Computed values

R-3m RbPrSe2(10-11) on Fd-3m Si(111), fit 3 / r2SCAN+rVV10 / shortest interatomic distance across the interface 2.36 Å
fcc silver(111)/orthorhombic Ca3VN3(001) interface, fit 2 / r2SCAN+rVV10 / shortest interatomic distance across the interface 2.79 Å / interface dipole 1.68 eV
AlB2-type yttrium disilicide (11-20)/rhombohedral indium monoselenide (0001) interface / r2SCAN+rVV10 / shortest interatomic distance across the interface 3.07 Å / interface dipole -0.317 eV
Ccce AuSn4(010) on P4/nmm BaZrN2(001) / r2SCAN+rVV10 / shortest interatomic distance across the interface 2.14 Å / interface dipole 2.03 eV
bcc sodium(110)/orthorhombic disilicon dinitride oxide (110) interface / r2SCAN+rVV10 / shortest interatomic distance across the interface 2.25 Å / interface dipole -2.02 eV
cubic scandium dodecaboride (100)/defect chalcopyrite zinc aluminum telluride (100) interface / r2SCAN+rVV10 / shortest interatomic distance across the interface 2.07 Å / interface dipole -0.219 eV
rhombohedral nickel subsulfide (10-11)/orthorhombic Sr3P4(100) interface, fit 3 / r2SCAN+rVV10 / shortest interatomic distance across the interface 2.16 Å / interface dipole 0.986 eV
Fm-3m Au(110) on Fd-3m Ca2Ta2O7(110) / r2SCAN+rVV10 / shortest interatomic distance across the interface 2.23 Å / interface dipole 0.538 eV
monoclinic niobium ditelluride (20-1)/cubic silver bromide (111) interface / r2SCAN+rVV10 / shortest interatomic distance across the interface 2.70 Å / interface dipole -1.22 eV
Fm-3m Pd(111) on Fm-3m CaO(100) / r2SCAN+rVV10 / shortest interatomic distance across the interface 2.27 Å / interface dipole 2.48 eV
spinel cobalt(II,III) oxide (111)/orthorhombic disilicon dinitride oxide (100) interface / r2SCAN+rVV10 / shortest interatomic distance across the interface 1.91 Å
cubic FeNi3(100)/cubic potassium nickel trifluoride (100) interface / r2SCAN+rVV10 / shortest interatomic distance across the interface 2.11 Å / interface dipole 0.861 eV
rhombohedral nickel(II) sulfide (10-11)/hexagonal tungsten diselenide (0001) interface / r2SCAN+rVV10 / shortest interatomic distance across the interface 3.16 Å
hexagonal Ti2GaC(0001)/trigonal GST(0001) interface / r2SCAN+rVV10 / shortest interatomic distance across the interface 2.65 Å / interface dipole 0.257 eV
Im-3m Fe(110) on C2/m NbAs2(001) / r2SCAN+rVV10 / shortest interatomic distance across the interface 2.42 Å / work function of the film minus that of the substrate 0.822 eV
hexagonal magnesium(10-11)/cubic TiPtGe(110) interface / r2SCAN+rVV10 / shortest interatomic distance across the interface 2.63 Å / interface dipole -0.244 eV
cubic HfRu(111)/monoclinic vanadium tetrasulfide (11-1) interface / r2SCAN+rVV10 / shortest interatomic distance across the interface 2.31 Å / interface dipole -1.46 eV
I4/m Hf5Te4(100) on Fm-3m CaF2(110) / r2SCAN+rVV10 / shortest interatomic distance across the interface 2.15 Å / interface dipole 2.22 eV
fcc gold(111)/tetragonal XeIF7(112) interface / r2SCAN+rVV10 / shortest interatomic distance across the interface 2.57 Å / interface dipole -0.227 eV
cubic ruthenium aluminide (100)/cubic gallium phosphide (110) interface / r2SCAN+rVV10 / shortest interatomic distance across the interface 2.27 Å / interface dipole -0.673 eV
orthorhombic nickel germanide (001)/orthorhombic CsS(010) interface / r2SCAN+rVV10 / shortest interatomic distance across the interface 2.44 Å / interface dipole 1.58 eV
I41/amd Sn(100) on Fm-3m K2Te(111) / r2SCAN+rVV10 / shortest interatomic distance across the interface 3.03 Å / interface dipole 2.08 eV
I4/mcm Mo5Si3(110) on Ibam Ba2ZnBi2(010) / r2SCAN+rVV10 / shortest interatomic distance across the interface 2.90 Å / interface dipole 1.86 eV
fcc palladium(100)/orthorhombic Bi2TeO6(010) interface / r2SCAN+rVV10 / shortest interatomic distance across the interface 2.03 Å / interface dipole -0.592 eV